DFT results

When TiPt4Al3 (space group I4/mmm) (on the lattice of TiRu4Al3) is calculated with hybrid DFT (HSE06), the calculated band gap is 0.00 eV.
We ran MACE-MPA-0 (machine-learned potential) on AlInMgO4 (space group R3m, rhombohedral) and found that its bulk modulus is 154 GPa.
When AgYNa2Br6 (space group R3, rhombohedral) is calculated with DFT (r2SCAN), the bulk modulus is 13 GPa.
When Y2AgSi (space group Fm-3m) is calculated with DFT-PBEsol, the bulk modulus is 82 GPa.
We ran DFT (r2SCAN) on Rh2Cr (space group Immm, orthorhombic) (remark: not the ground state; doubtful: a missing or small moment may come from starting with too little spin, or none; without LO-TO splitting) and found that its highest zone-center phonon is 238 cm-1.
We ran DFT-PBEsol on InGaBSb3 (space group Cm) and found that its density of states within about 0.2 eV of the Fermi level is 0.055 states/eV per atom, its shear modulus (Hill average) is 33.99 GPa, its Young's modulus (Hill average) is 85.50 GPa, its Poisson's ratio (Hill average) is 0.258, its Vickers hardness (empirical estimate) is 5.132 GPa and its longitudinal speed of sound in a polycrystal is 4.194 km/s.
When TaScN2 (space group R3m, rhombohedral) is calculated with DFT-PBEsol, the formation energy is -1.74 eV/atom.
When MoVSi4 (space group C2/m, monoclinic) (lattice parameters set to TaMoSi4 values) is calculated with DFT-PBEsol, the electron-phonon coupling constant λ is 0.220 and the electrons' mean free path at 300 K is 8.702 nm.
We ran hybrid DFT (HSE06) on HfSeH2 (space group Pmn21) (-1% uniaxial strain along [100]) and found that its volume is 11.7 Å³/atom.
When NaZnAs (space group P63mc) is calculated with GW (G₀W₀@r2SCAN), the calculated smallest direct gap is 1.056 eV.
We ran DFT-PBEsol on AlZn2Ag4 (space group I4/mmm, tetragonal) and found that its volume is 16.8 Å³/atom.
We ran r2SCAN+rVV10 on Ga6PtNiCo4 (space group I4/mmm, tetragonal) and found that its density of states within about 0.4 eV of the Fermi level is 0.375 states/eV per atom.